Formula; Symmetry; Case; measured; Method; Remark; Result
wurtzite GaN doped with 12.5% Sc on the cation sites; -; unstressed, disorder represented by a single Ga42Sc6N48 quasirandom cell; -; HSE06; the same calculation in r2SCAN+rVV10 missed its lab check; "εxx^∞ (x ⊥ c) 5.21; εzz^∞ (z ∥ c) 5.35"
bare C54-TiSi2(001); -; Si atom (bonded to H, and to 2 Si and 2 Ti of the surface) of intact adsorbed Si2H6, coverage 0.64 per nm²; -; r2SCAN on r2SCAN+rVV10 geometries; "the thin slab distorts; the surface is metastable, as it has a lower form; partly dissociated, with a bond stretched by over 18%; at best metastable, as a reacted form is lower"; "ground-state Bader charge of Si 1.08 e; Bader charge of Si with the core hole (hole charge included) -0.01 e; extra electrons in the adsorbate's Bader volumes with the core hole relative to the ground state (overestimate of charge transfer) 1.76"
amorphous indium gallium oxide with an atomic In:Ga ratio of 1:5; -; "Ga atom (bonded to 5 O; 2.83 Å from the defect) at interstitial H (charge -1; as H on metal; nearest metals Ga at 1.5 Å, Ga at 2.8 Å, Ga at 3.1 Å, Ga at 3.3 Å and In at 3.4 Å)"; -; LAK on r2SCAN geometries; "such values missed their lab check; a learned potential made the glass; usually not the lowest form at this charge"; ⁷¹Ga QCC (C_Q) 13.7 MHz
Sn(NMe2)4 adsorbed on bare Ge(100), with buckled dimers (p(2×2)); -; coverage 0.78 per nm², intact; -; rev-vdW-DF2//r2SCAN+rVV10; "the same calculation in r2SCAN+rVV10 missed its lab check; at best metastable, as a reacted form is lower in r2SCAN+rVV10"; E_ads (negative for stable adsorption) -2.15 eV
intermediate in the aqueous cleavage of the Si-C bond of Si(OH)3-CH3 (a cluster model of a low-k organosilicate) by H3PO4; -; "3 further explicit waters, etchant at 1 mol/L, dissociative path; at this point: with the bond broken and nothing in its place"; -; ωB97M-V/SMD//B3LYP-D4; -; "partial charge on the central Si from IAO population analysis 1.95 e; partial charge on the leaving carbon from intrinsic atomic orbital analysis -0.67 e"
the gas-phase reaction WF2(OH)4 → WF(OH)4 + F; -; -; -; a collision-limit estimate on ωB97M(2)//PBE0-D3(BJ); not checked against measurements; "upper limit of log10 k∞ (k∞ in s⁻¹) at 200 °C -32.5; upper limit of log10 k∞ (k∞ in s⁻¹) at 300 °C -24.0; upper limit of log10 k∞ (k∞ in s⁻¹) at 400 °C -18.0"
CFClI + F channel of gas-phase CF2ClI dissociation; -; -; -; CCSD(T)//ωB97X-D3(BJ); not checked against measurements; bond dissociation energy at 0 K 4.79 eV
gaseous MoF2Cl2; -; name: dichlorodifluoromolybdenum; -; ωB97M-V//ωB97X-D3(BJ); the singlet is spin-contaminated, so the true gap is probably about twice this; electronic energy of the singlet state with respect to the triplet state 0.33 eV
an isolated pair of neutral Pd and Ta atoms; -; lowest electronic state found, relative to the separate atoms; -; scalar-relativistic LDA; "not checked against measurements; lacks spin-orbit coupling, which matters here"; "interatomic potential at 1.8 Å -0.956 eV; interatomic potential at 2 Å -3.668 eV; interatomic potential at 2.2 Å -4.274 eV"
intermediate in the aqueous cleavage of the Si-C bond of Si(OSiH3)3-CH3 (a cluster model of a low-k organosilicate) by two HF; -; "3 further explicit waters, etchant at 1 mol/L, its parts already together, associative path; at this point: adduct"; -; ωB97M-V/SMD//B3LYP-D4; -; "Wiberg index of the scissile Si–C bond to the leaving group 0.80; partial charge on the central Si from IAO population analysis 1.79 e; partial charge on the leaving carbon from intrinsic atomic orbital analysis -0.90 e; Wiberg bond index (WBI) for the new Si-F bond 0.44"
F on O's site in amorphous In-Ga-Zn oxide (In:Ga:Zn = 1:2:1); -; at an O site originally bonded to Ga at 1.82 Å, Ga at 1.90 Å, In at 2.20 Å; -; HSE06; "a learned potential made the glass; not checked against measurements; one site in one model; the ion has left its site, so it's more like an interstitial near a neutral vacancy"; transition level ε(+/−) measured down from the CBM -0.67 eV
PCl3 adsorbed on β-Si3N4(0001) with 6.0 NH2 and 6.0 NH per nm²; -; coverage 0.67 per nm², intact; -; r2SCAN+rVV10; -; "sum of the net atomic Bader charges over the adsorbate -0.12 e; adsorption-induced vacuum level shift 0.59 eV"
amorphous multicomponent oxide with In, Ga and Zn cations in a mole ratio of 2:1:1; -; "O atom (bonded to 1 In and 2 Ga; 3.57 Å from the defect) at an O vacancy holding two H (charge 0; as two H on metals; the missing O was bonded to 1 In, 1 Ga and 2 Zn; nearest metals In at 1.9 Å, Ga at 2.0 Å, Zn at 2.1 Å, Zn at 2.2 Å and Zn at 3.6 Å)"; -; LAK on r2SCAN geometries; "such values missed their lab check; a learned potential made the glass; the sign means little, as η is near 1"; C_Q (e²qQ/h) of ¹⁷O -4.17 MHz
amorphous multicomponent oxide with In, Ga and Zn cations in a mole ratio of 3:1:2; -; O atom (bonded to 1 In, 1 Ga and 2 Zn at 1.85 to 2.25 Å), sample 3, generated by quenching, no defect introduced; -; LAK on r2SCAN geometries; "such values missed their lab check; a learned potential made the glass"; C_Q (e²qQ/h) of ¹⁷O -2.60 MHz
CoSi; P2_13; substrate-free layer, 1.75 nm thick, parallel to the (100) plane, 32-atomic-layer slab, Co/Si termination on both sides, each cleaved 1.32 Å above the next Co/Si layer, in-plane current along the less conductive <100> direction at 300 K; -; PBEsol on rescaled r2SCAN geometries; "not checked against measurements; functionals differ widely on its moments"; "G_ball/W 4.53 G₀/nm; ballistic electrical conductance divided by cross-section area 0.200 ×10¹⁵ S/m²; (G_bal/A)/(G_bal/A)_bulk 2.64; bulk-normalized conductivity (CRTA, same τ as bulk) 2.29; percentage of ballistic conductance carried by majority-spin electrons 49 %"
gas-phase reaction Ru(cyclo[CHCHCHCHN])(EtCp) + Si(OH)4 → Ru(OSi(OH)3)(EtCp) + cyclo[CHCHCHCHNH]; -; "second reactant: a molecular model of a silanol, in a model with no Si-H; surface modeled: silica"; -; r2SCAN-D4//ωB97X-D3(BJ); "not checked against measurements; the saddle lies below the separated products"; enthalpy barrier at 298 K with respect to the free reactants on the singlet potential energy surface 65.6 kJ/mol
the aqueous equilibrium [Cu(C5H7O2)(H2O)] ⇌ [Cu(C5H7O2)(OH)]⁻ + H⁺; -; ligand, in any protonation state: acetylacetonate; -; LC-ωPBE-D3(BJ)/SMD//B3LYP-D4 with no outer waters and a literature proton hydration energy; "the same calculation in ωB97M-V/SMD missed its lab check; the method's mean absolute error on like measurements is 4.1 log units"; acid dissociation constant (pKa) at 25 °C 13.8
gas-phase dissociative ionization e⁻ + ZnH(NEt2) → Zn(NEt2) + H⁺ + 2 e⁻; -; -; -; r2SCAN-D4//ωB97X-D3(BJ); not checked against measurements; thermodynamic threshold energy at 0 K 17.05 eV
WC-type NbN; P-6m2; -; a = 2.95 Å (WC type, Nb-rich limit of homogeneity range); r²SCAN; -; "lattice parameter a 2.953 Å; lattice parameter c 2.876 Å"
gas-phase ion-pair formation e⁻ + SiF3(Me-amd) → SiF3⁻ + Me-amd⁺ (rearranged) + e⁻; -; Me-amd: N,N'-dimethylacetamidinato; -; B2GP-PLYP-D3(BJ)//ωB97X-D3(BJ); not checked against measurements; thermodynamic threshold energy at 0 K 10.56 eV
Si3Ge:Ga (P-4m2, [Ga] = 3.8×10²⁰ cm⁻³, 3.12% of Ge sites); -; long-range-ordered alloy, regularly spaced neutral dopants, constrained to the pristine r2SCAN cell, no SO coupling; -; LAK on r2SCAN geometries; not checked against measurements; "doped-to-undoped band velocity ratio at the Fermi surface, corrected for supercell band folding 0.97; spectral weight of the unfolded band at the Fermi surface 91 %; fraction of the band's weight on gallium at the Fermi surface 4.0 %; fraction of the band on the replaced host atom prior to doping, at the Fermi surface 1.1 %"
InGaZnO4 in a low-density amorphous state at 4.75 g/cm³; -; "In atom (with a share of the trapped electrons; neighbours O at 2.13, 2.15, 2.25 and 2.33 Å; nearest metal In at 2.96 Å; 1.65 Å from the defect) at an O vacancy (charge 0; the missing O was bonded to 3 In; nearest metals In at 1.7 Å, In at 1.9 Å, In at 2.0 Å, Zn at 3.1 Å and Zn at 3.4 Å)"; -; HSE06 ΔSCF on r2SCAN geometries; "not checked against measurements; a learned potential made the glass"; ΔBE(In 3d) relative to the In mean in the defect-free film -0.64 eV
bare TiN(100) surface; -; reaction AlMe3 → AlMe2* + Me* (dissociative adsorption), 1.16 nm² slab cell; -; RPBE//r2SCAN+rVV10; "r2SCAN+rVV10 missed its lab check on barriers; its electronic state is in doubt"; "forward reaction barrier from the adsorbed state 1.46 eV; energy of the transition state above the separated reactants 0.97 eV; reverse reaction barrier 0.01 eV"
a single Rh adatom at an A step (with a square microfacet), with Ag in every second site of its edge, of Rh(111); -; -; -; RPBE; "the same calculation in r2SCAN+rVV10 missed its lab check on barriers; the adatom is metastable, as it's lower once it enters or rearranges the surface; the added element's arrangement is assumed"; "terrace migration energy for hopping, upper terrace 0.178 eV; barrier to adatom hopping along the ascending step edge, on the lower terrace side 0.682 eV; descent saddle-point energy for the hop mechanism, relative to the upper-edge adsorption site 1.119 eV; EES (hopping), descent saddle relative to terrace saddle 0.897 eV; exchange barrier for interlayer transport down the step, measured from the upper-edge site 0.357 eV; Ehrlich–Schwöbel barrier via atomic exchange (saddle-point energy at the step minus that on the terrace) 0.136 eV"
SiH4 on a Si(100)-(2×1) slab whose dimer atoms each carry one Cl; -; 0.85 intact molecules per nm²; -; CCSD(T)-corrected RPA+rSE//r2SCAN+rVV10; not checked against measurements; E_ads (negative for stable adsorption) -0.15 eV
gaseous CH2OMe; -; name: methoxymethyl radical; -; binary-encounter-Bethe (BEB) theory on Hartree-Fock orbitals with an ωB97M-V threshold; not checked against measurements; electron kinetic energy at the ionisation cross-section peak (E_peak) 82 eV
TaN; P-6m2; aluminum diffusion by exchange with a vacancy, substitutional on the N site, paired with a N vacancy, chemical potentials limited by the elemental phases or spontaneous vacancy formation, competing compounds neglected; -; RPBE on r2SCAN geometries; "the same calculation in r2SCAN missed its lab check; may not be converged with the cell's size; an upper bound; diffusion in real samples may be far faster"; "activation energy of diffusion with equilibrium vacancies, Ta-rich 5.21 eV; activation energy of diffusion with equilibrium vacancies, N-rich 7.10 eV"
Cu(100) + 1.0 I nm⁻² (terrace); -; etch step *Cu + *I → CuI(g) (the Cu is an adatom, and takes I from the terrace), lateral cell area of 1.01 nm²; -; RPBE//r2SCAN+rVV10; not checked against measurements; "overall reaction energy to the desorbed products 2.08 eV; ΔE to the adsorbed final state, prior to desorption 0.07 eV; energy to desorb the gaseous product 2.01 eV"
Mo (110), bare; -; "Mo(CO)6 adsorbed on a full inhibitor layer of butanal (bound by butanal → C4H7O* + ½ H2; 5.9 per nm²), less one molecule per cell,, lateral cell area: 1.54 nm²"; -; transition-state theory on optB88-vdW//r2SCAN+rVV10; "not checked against measurements; with estimated vibrations"; "150 °C rate constant for desorption as the intact molecule, as log10(k/s⁻¹) 11.1; 250 °C rate constant for desorption as the intact molecule, as log10(k/s⁻¹) 12.2; 350 °C rate constant for desorption as the intact molecule, as log10(k/s⁻¹) 12.8"
gaseous TeS2⁻; -; doublet, anion of: tellurium disulfide; -; ωB97X-D3(BJ); -; zero-point energy EZP 0.065 eV
reaction Cu(dmap)2* → Cu(CH3N(CH3)CH2C(CH3)O)(dmap)* + H* on Al-terminated θ-CuAl2(001) precovered with 1.6 dmap per nm²; -; 1.83 nm² cell, dmap: 1-dimethylamino-2-propoxide; -; RPBE//rev-vdW-DF2; "the layer rearranges into a higher form than its reference, and a lower one may exist; it binds differently on the clean surface"; ΔETS relative to the clean surface (gas-phase reference for both) 1.58 eV
clean Cu(111) vs. methylated amorphous SiO2 as a proxy for SiOCH, with Si-CH3 and OH densities of 2.8 and 1.4 nm⁻²; -; "initial uptake of bis(ethylcyclopentadienyl)ruthenium after the inhibitor pyridine (100 Pa; a layer with a one-molecule gap in each cell wherever it stays), P_prec = 10 Pa"; -; transition-state theory on optB88-vdW//r2SCAN+rVV10 (no better than guessing on published processes); "r2SCAN+rVV10 missed its lab check on sticking probabilities; first steps on ideal surfaces, not a film's selectivity; one patch of a glass that a learned potential made; the limits are for a further step that takes 1 s or no time; the slab may have a lower form; this approach missed its lab check on selectivity; uptake on Cu(111) is rough; uptake on SiOCH may be too high"; "lower bound on log10 of the ratio of uptake rates, Cu(111) to SiOCH, at 150 °C 9.4; lower bound on log10 of the ratio of uptake rates, Cu(111) to SiOCH, at 250 °C 9.8; lower bound on log10 of the ratio of uptake rates, Cu(111) to SiOCH, at 350 °C 7.6; maximum log10 ratio of uptake rates, Cu(111) over SiOCH, at 150 °C (upper bound) 18.1; maximum log10 ratio of uptake rates, Cu(111) over SiOCH, at 250 °C (upper bound) 13.2; maximum log10 ratio of uptake rates, Cu(111) over SiOCH, at 350 °C (upper bound) 10.4"